DFT results

## 4H-SiC, (V_C–S_C) defect complex, 4H, charge state +1, S = 1/2, hexagonal and quasi-cubic C sites, approximately Cs symmetry
DD-PBE0 on HSE06 geometries results
total spin population on the C atoms: 0.36 electrons
total spin population on the S atoms: 0.00 electrons
total spin population on the Si atoms: 0.64 electrons

## C [Fd-3m], Si on C's site next to a vacancy of C, charge +1, spin 1/2, about C2h symmetry
r2SCAN on HSE06 geometries results
total spin population on the C atoms: 0.99 electrons
total spin population on the Si atoms: 0.01 electrons